First-principles data

According to ωB97M-V/SMD//B3LYP-D4, the InF2(H2O)–NHIn(OH)2(H2O) molecule in water (pre-attack state, target bond denoted by the dash) has a In-N Wiberg bond order (bond to the leaving group) of 0.51, an intrinsic atomic orbital charge on the central In of 1.72 e, an intrinsic atomic orbital charge on the leaving N of -1.01 e, a HOMO energy of -10.791 eV and a LUMO energy (may be a diffuse state) of -0.163 eV.
According to HISS, a Si dangling bond (backed by three O) near the interface of SiO2 on Si0.5Ge0.5(001) strained to Si (3.6 Å into the amorphous SiO2 from interface 2, total charge 0, reaction: Si-H + HCl → Si-Cl + H2) (remark: one path at one site in one model; not checked against measurements) has a forward barrier of 1.85 eV.
At the r2SCAN+rVV10 level, the reaction Zn-O + H2 → Zn-H + H-O of one molecule with one Zn-O bond in ZnSnO3 with an amorphous structure (typical Zn–O bond of 2.06 Å, with 5 O around the attacked Zn and 2 Sn plus 2 Zn on the leaving O, at angles of 104°, 109° and 110° to the bond, after reaction) (remark: a learned potential made the glass; reducing the cations instead may be far more favourable; the attacked bond doesn't fully break) shows a distance from the attacked Zn to the leaving O of 2.16 Å, a distance from the attacked Zn to the molecule's attacking H of 1.73 Å, a distance from the molecule's attacking H to the transferred H of 3.51 Å and a distance from the leaving O to the transferred H of 0.98 Å.
At the PBEsol on rescaled r2SCAN geometries level, O bound to the P vacancy in MoP (P-6m2, #187) (O coordination: 3 Mo, incl. E_f(V_P) vs. elemental P, O source: O2 gas) (remark: not checked against measurements) shows a solution energy (without zero-point energy) of 0.81 eV and a solution energy (with zero-point energy from r2SCAN) of 0.83 eV.
At the r2SCAN+rVV10//rev-vdW-DF2 level, SiH3SiH2SiH2 on nickel-terminated δ-Ni2Si(100) (axes b < a < c) with a pre-existing CH2CHCH2 coverage of 2.9 per nm² (1.05 nm² surface supercell) (remark: the same calculation in rev-vdW-DF2 missed its lab check on clean surfaces; the layer rearranges into a higher form than its reference, and a lower one may exist; an adsorbate has partly split) shows a formation energy (against SiH4(g) and H2(g)) of -2.21 eV and a change in adsorption energy from the clean surface (positive if weaker) of 1.94 eV.
According to HSE, a titanium vacancy in rutile TiO2 (P4_2/mnm, #136) (spin magnetic moments of 1 and 0 μB in charge states -3 and -4, respectively) (remark: one charge is never the lowest (negative U); an unsure charge correction; depends on the cell's size; the host also self-traps holes; from an extrapolated curve; such barriers missed their lab check, and real ones can be far lower) has a classical capture barrier from the configuration-coordinate curves (hole capture at charge -4) of 0.23 eV and a Marcus capture barrier (hole capture at charge -4) of 0.23 eV.
At the transition-state theory with Eckart tunneling on r2SCAN-D4//ωB97X-D3(BJ) level, the gas-phase ligand exchange Ti(CH3)Cl3 + Al(N(CH3)2)3 → Ti(N(CH3)2)Cl3 + Al(N(CH3)2)2(CH3) (remark: not checked against measurements; overstated, as the saddle lies below the reactants; the pair may be trapped as a complex) shows a log10 of the rate constant in cm³ molecule⁻¹ s⁻¹ (100 °C, high-pressure limit) of -16.6, a log10 of the rate constant in cm³ molecule⁻¹ s⁻¹ (200 °C, high-pressure limit) of -16.7, a log10 of the rate constant in cm³ molecule⁻¹ s⁻¹ (300 °C, high-pressure limit) of -16.7 and a log10 of the rate constant in cm³ molecule⁻¹ s⁻¹ (400 °C, high-pressure limit) of -16.7.
At the r²SCAN level, a Zn atom (bonded to 4 O; to 5 O without the defect; 2.68 Å from the defect) at an O vacancy holding two H (charge 0; as two H on metals; the missing O was bonded to 1 Ga and 3 Zn; nearest metals Ga at 1.6 Å, Zn at 2.1 Å, Zn at 2.2 Å, Zn at 2.7 Å and Zn at 3.4 Å) in non-crystalline In–Ga–Zn oxide with [In]:[Ga]:[Zn] = 1:3:6 (remark: not checked against measurements; a learned potential made the glass; with the core hole its sign may differ) shows an initial-state Zn 1s binding-energy shift (relative to its element's mean in the defect-free film) of 0.13 eV and an initial-state Zn 1s binding-energy shift (relative to the same atom without the defect) of 0.23 eV.
At the GGA-PBEsol level, Ge at the Cu/TiN coincidence phase boundary with (111) planes facing each other and Ti-terminated TiN (solute coverage 1 atom per 0.66 nm², 4:3 coincidence cell, 30° rotation, TiN strained -2.4% and -2.4%) (remark: the same calculation in r2SCAN missed its lab check; an idealized interface, with no sites tried inside the TiN; the conductor would break within itself first) shows a Rice-Wang change in the work of separation per solute atom (negative if embrittling) (solute on the Cu fracture surface) of -0.22 eV.
At the r2SCAN ΔSCF on r2SCAN+rVV10 geometries level, a surface O atom (bonded to 2 H and Hf; donating an H bond to Cl; 0.1 Å above the adsorbate-free surface's top heavy atom) beside reacted GeCl4 (split into Cl3Ge (on Hf and O) and Cl (on Hf)) on hydroxylated monoclinic HfO2 (-111) facet with 2.3 terminal OH and 2.3 μ-OH groups per nm² (0.76 nm⁻² coverage) (remark: its lab check passed, but had no case like this; other products may be lower) shows a core-level O 1s binding energy (from the vacuum level of the adsorbate-free surface, calibrated to one measured line) of 538.79 eV, a core-level O 1s binding-energy shift (relative to the substrate's own line) of 3.59 eV, an initial-state part of the O 1s shift (relative to the substrate's own line) of 1.79 eV and a final-state (screening) part of the O 1s shift (relative to the substrate's own line) of 1.80 eV.
At the r2SCAN on r2SCAN+rVV10 geometries level, an N atom (in C6H18HfN3; bonded to 2 C and Hf) of the adsorbed product of the step Hf(NMe2)4 → Hf(NMe2)3* + NMe2* on bare β-Ga2O3 (010) surface (0.73 nm⁻² coverage) (remark: the surface is metastable, as it has a lower form; the product may have lower forms) shows a Bader charge of N (ground state) of -1.31 e, a Bader charge of N (with the core hole, counting its charge) of -1.20 e and an adsorbate's gain of Bader electrons with the core hole (which overstates the charge transfer) of 0.24.
According to r2SCAN+rVV10//rev-vdW-DF2, HCHO adsorbed on Mo(110) precovered with 1.1 PhMe per nm² (1.75 nm² surface supercell) (remark: the same calculation in rev-vdW-DF2 missed its lab check on clean surfaces; the clean surface's cell may differ in width) has a change in adsorption energy from the clean surface (positive if weaker) of -0.01 eV.